Compound & Case & Theory & Remark & Result \\
\hline
H-terminated Si(100)-(2×1) with one H per dimer atom & reaction Si-H* + SiH2I2 → Si-SiH2I* + HI (ligand exchange on a hydrogen-ended surface), slab model with a 1.18 nm² lateral cell & transition-state theory on r2SCAN+rVV10 & not checked against measurements & log10 of the reaction rate per free site in s⁻¹ from the gas at 1 Torr and 100 °C -15.4; log10 of the reaction rate per free site in s⁻¹ from the gas at 1 Torr and 200 °C -11.9; log10 of the reaction rate per free site in s⁻¹ from the gas at 1 Torr and 300 °C -9.6; log10 of the reaction rate per free site in s⁻¹ from the gas at 1 Torr and 400 °C -8.0; base-10 logarithm of the rate constant (s⁻¹) at 100 °C, with the adsorbed state as the initial state -7.3; base-10 logarithm of the rate constant (s⁻¹) at 200 °C, with the adsorbed state as the initial state -3.0 \\
α-quartz SiO$_2$(0001) with 9.7 × 10¹⁴ F atoms/cm² & etch step (*O)2SiF2 + CF4(g) → (*O)SiF3 + *OCF3 (CF4 breaking the Si-O back bond), simulation box with 1.44 nm² in-plane area & transition-state theory on RPBE//r2SCAN+rVV10 & r2SCAN+rVV10 missed its lab check on barriers & log10 of the reaction rate per free site in s⁻¹ from the gas phase at 1 Torr and 25 °C -78.1; log10 of the reaction rate per free site in s⁻¹ from the gas phase at 1 Torr and 250 °C -44.1; log10 of the reaction rate per free site in s⁻¹ from the gas phase at 1 Torr and 600 °C -25.8 \\
clean Si(001)-(2×1) surface & reaction SiH3Cl(g) → SiH2Cl* + H* (dissociative adsorption) at neighbouring atoms of two dimers in one row (bare Ge and bare Ge), slab model with a 2.36 nm² lateral cell & transition-state theory on RPBE//r2SCAN+rVV10 & r2SCAN+rVV10 missed its lab check on barriers; a state with two lone dangling bonds may have a lower, spin-polarized form & log10 of the reaction rate per free site in s⁻¹ from the gas at 1 Torr and 400 °C -3.4; log10 of the reaction rate per free site in s⁻¹ from the gas at 1 Torr and 600 °C -2.2; log10 of the reaction rate per free site in s⁻¹ from the gas at 1 Torr and 800 °C -1.4; log10 of the reaction rate per free site in s⁻¹ from the gas at 1 Torr and 1000 °C -0.8 \\
β-Si$_3$N$_4$(0001) with NH$_2$ and NH coverages of 6.0 and 6.0 nm⁻² & etch step (*N)2(*NH)Si(SH) + HF(g) → (*N)2(*NH)SiF + H2S(g) (HF replacing SH), simulation box with 1.50 nm² in-plane area & transition-state theory on RPBE//r2SCAN+rVV10 & r2SCAN+rVV10 missed its lab check on barriers & log10 of the reaction rate per free site in s⁻¹ from the gas phase at 1 Torr and 25 °C -27.1; log10 of the reaction rate per free site in s⁻¹ from the gas phase at 1 Torr and 250 °C -14.4; log10 of the reaction rate per free site in s⁻¹ from the gas phase at 1 Torr and 600 °C -7.6; log10 of the forward rate constant (s⁻¹) at 25 °C, starting from the adsorbed reactant -20.8; log10 of the forward rate constant (s⁻¹) at 250 °C, starting from the adsorbed reactant -6.7 \\